Simulation summary

baddeleyite-type hafnium oxide, Co<sub>i</sub> defect, charge -1, atom: O with 4 Hf at 2.09 to 2.35 Å, 2.9 Å from the defect / r2SCAN ΔSCF (remark: such values missed their lab check) / O 1s XPS chemical shift vs. the equivalent site in the defect-free crystal: -0.64 eV / O 1s core-level shift with respect to the site-averaged pristine bulk value: -0.39 eV / initial-state component of the oxygen 1s XPS chemical shift, referenced to the same crystallographic site in the defect-free host: -0.51 eV / screening contribution to the O 1s binding-energy shift with respect to the corresponding site in the pristine crystal: -0.13 eV
a regular Zn-O bond near the interface of amorphous HfO2 on amorphous InGaZn4O7, 1.9 Å into the amorphous InGaZn4O7 from interface 2, total charge 0, reaction: Zn-O + H2O → Zn-OH + H-O / HISS (remark: one path at one site in one model; the top is that of the reactants' approach, before the bond breaks; not checked against measurements) / relative energy of the transition state (zero: separated neutral site and H<sub>2</sub>O gas molecule): 0.45 eV
the aqueous cleavage of the Si-Ge bond of SiH(OH)2-GeH3 (a cluster model of SiGe) by NH2O⁻, 3 further explicit waters, etchant at 1 mol/L, associative path / LC-ωPBE-D3(BJ)/SMD//B3LYP-D4 (remark: this method missed its lab check; ωB97M-V's barriers for Ge and SiGe are far above those from measured etch rates) / Gibbs free energy of activation ΔG‡ at 25 °C for the greatest climb from the reactants or any previously reached minimum: 45.5 kJ mol⁻¹ / log10(k<sub>Eyring</sub>/s⁻¹) per bond at 25 °C with 1 mol/L etchant: 4.8
diffusion of zinc along the Σ3 (112)[1-10] symmetrical tilt grain boundary in face-centered cubic rhodium / DFT-r2SCAN (remark: this method missed its lab check) / ΔE<sub>seg</sub> (reference: most stable solute site in bulk Rh, negative = segregation favored): -0.11 eV
[SiO<sub>2</sub>(C<sub>6</sub>H<sub>5</sub>O<sub>3</sub>)(OH)]2- (solvent: water), tetrahedral, singlet, ligand bound by 1 phenolic O; ligand, in any protonation state: maltolate / B3LYP-D4/C-PCM with 12 explicit outer waters (remark: a structure keeps a stray imaginary mode) / mean interatomic distance from Si to the ligand's phenolic O: 1.720 Å / average Si–O(oxo) bond length: 1.596 Å / average silicon–hydroxide bond distance: 1.661 Å / no. of H-bonds donated to outer H₂O: 1 / number of hydrogen bonds donated to the solute by outer-shell water molecules: 8
In-Ga-Zn oxide (amorphous, 1:2:1 metal atomic ratio), O atom (neighbours Ga at 1.87 Å (which has 4 O), Zn at 1.92 Å (4 O), Zn at 1.97 Å (4 O), Zn at 2.06 Å (4 O)), quenched structure 7, no defects, broadening of 1 eV, energy axis shifted so the ZnO peak matches experiment / r2SCAN with a full core hole (remark: such values missed their lab check; a learned potential made the glass) / O K-edge absorption onset at a cross section of 0.25 Mb: 533.02 eV / absorption-weighted mean photon energy ⟨E⟩ at the O K edge from 528 to 548 eV: 538.50 eV / O K-edge absorption peak energy (single peak): 536.2 eV
V_O near the SiO<sub>2</sub>/Si<sub>0.75</sub>Ge<sub>0.25</sub>(110) interface, Si<sub>0.75</sub>Ge<sub>0.25</sub> strained to Si, 0.1 Å into the Si0.75Ge0.25 from interface 1, total charge 0, reaction: Si-Si + H2O → Si-OH + H-Si / HISS (remark: one path at one site in one model; an end point may not be fully relaxed; not checked against measurements) / energy change from the isolated neutral site and gaseous H<sub>2</sub>O to the initial state: 0.10 eV / relative energy of the transition state (zero: separated neutral site and H<sub>2</sub>O gas molecule): 1.74 eV / energy of the reaction-path end point relative to the neutral site and H<sub>2</sub>O at infinite separation: -0.53 eV
beta-Ga2O3 [C2/m], S on O's site next to a vacancy of O, on the O site with 3 Ga neighbours at a mean 1.91 Å and the O site with 4 Ga neighbours at a mean 2.01 Å, net spin 0 μB at charge +2 and 1 μB at charge +1, in a metastable form at charge +1 / DD-r2SCAN (remark: one charge is never the lowest (negative U)) / trap level E<sub>t</sub> − E<sub>v</sub> (2+/+): 4.83 eV / trap depth E<sub>c</sub> − E<sub>t</sub> (2+/+): 0.71 eV
antimonselite (antimony selenide), K<sub>Sb</sub> defect, 4c Wyckoff site, 6 Se neighbors at an average of 2.95 Å, chemical potentials referenced to the elemental phases (Δμ<sub>i</sub> = 0) / rev-vdW-DF2 with HSE06 band edges (remark: not checked against measurements) / defect formation energy E^f for a mid-gap Fermi level: -1.25 eV / defect charge state q (E<sub>F</sub> at midgap): -2 e
non-crystalline In-Zn oxide of metal composition In:Zn = 1:3, O atom (bonded to 1 In and 3 Zn; 2.88 Å from the defect) at interstitial H (charge -1; as H on metal; nearest metals Zn at 1.6 Å, In at 1.9 Å, Zn at 2.7 Å, Zn at 3.0 Å and Zn at 3.1 Å) / HSE06 on r2SCAN geometries (remark: such values missed their lab check; a learned potential made the glass; usually not the lowest form at this charge) / C_Q(¹⁷O): 2.22 MHz
h-boron nitride [P6<sub>3</sub>/mmc], Be<sub>B</sub>–Si<sub>B</sub> center, at the measured lattice, charge +1, spin 1/2, about C1 symmetry, nucleus: N with 3 B at 1.42 to 1.45 Å, 2.45 Å from the atom with the most spin / DD-PBE0 on HSE06 geometries / isotropic ¹⁴N hfcc: 1.90 MHz / ¹⁴N anisotropic hyperfine constant b (A∥ = a + 2b): 2.66 MHz / C<sub>Q</sub>(¹⁴N): -0.51 MHz / integrated spin magnetization in the atom's Voronoi volume: 0.051 electrons
N2O adsorbed on Ru(0001) precovered with 2.9 tmm per nm², 1.02 nm² cell, tmm: trimethylenemethane / rev-vdW-DF2 / adsorbate net charge from Bader charge analysis: -1.27 e / change in surface work function after adsorption: 0.47 eV / highest unscaled harmonic adsorbate frequency ω<sub>max</sub>: 910 cm^-1